compound	symmetry	system	functional	remark	result
Cu3Au-type Ni<sub>3</sub>Pt	-	(111) surface, 10.6 Å slab	GGA-PBE	-	spin polarization near the Fermi level -72.16 %; maximum local spin moment 0.801 μB
half-Heusler MnPtSb	-	Ga at the Sb position (Ga<sub>Sb</sub>), sublattice concentration 1/8	GGA-PBEsol	doubtful: the average over energy may be far from the value at the Fermi level itself, and can even change the other way	spin polarization near the Fermi level 51.60 %
Cl<sub>2</sub>Fe	P4<sub>2</sub>/mnm, tetragonal	(100) surface, 8.9 Å slab	GGA-PBE	not the ground state	spin polarization near the Fermi level -100 %; maximum local spin moment 3.436 μB
MnNiP	P-62m	-	AM05	doubtful: the average over energy may be far from the value at the Fermi level itself, and can even change the other way	spin polarization near the Fermi level -46.82 %
Co<sub>2</sub>SnV	Fm-3m, cubic	-	GGA-PBEsol	doubtful: the average over energy may be far from the value at the Fermi level itself, and can even change the other way	spin polarization near the Fermi level 47.37 %
CoFe<sub>7</sub>	I4/mmm, tetragonal	biaxially strained by -2.4% in the (001) plane	GGA-PBEsol	-	spin polarization near the Fermi level 18.55 %; maximum local spin moment 2.407 μB
Al<sub>2</sub>CoCu	-	thin (110)-oriented layer, thickness ≈ 10 Å	GGA-PBEsol	doubtful	spin polarization near the Fermi level -16.74 %
L12 MnZn<sub>3</sub>	-	(111) surface, 6.6 Å slab	GGA-PBEsol	not the ground state; doubtful	spin polarization near the Fermi level -29.99 %
L10 FeNi	-	(110) surface, 5.3 Å slab	LDA	doubtful	spin polarization near the Fermi level -56.49 %
Fe<sub>2</sub>NNiO	I4mm, tetragonal	(110) surface, 7.9 Å slab	GGA-PBE	-	spin polarization near the Fermi level -45.57 %; maximum local spin moment 3.500 μB
L11 NiCu	R-3m	(10-10) surface, 5.7 Å film	GGA-PBEsol	doubtful	spin polarization near the Fermi level -41.97 %
Mn<sub>3</sub>Sn	P6<sub>3</sub>/mmc, hexagonal	(0001) surface, 4.3 Å slab	GGA-PBE	-	spin polarization near the Fermi level -42.25 %; maximum local spin moment 3.096 μB
CuRh	P-6m2, hexagonal	-	GGA-PBE	doubtful	spin polarization near the Fermi level -30.46 %; maximum local spin moment 0.443 μB
GaMn<sub>2</sub>Si	Pmn2<sub>1</sub>, orthorhombic	-	GGA-PBE	-	spin polarization near the Fermi level -26.95 %; maximum local spin moment 2.252 μB
Au<sub>2</sub>CuPt<sub>3</sub>	-	thin (100)-oriented layer, ≈9-Å-thick layer with the outermost Au substituted by Ni, indices in the ordered crystal's lattice basis	revPBE	-	spin polarization near the Fermi level -46.67 %; maximum local spin moment 0.948 μB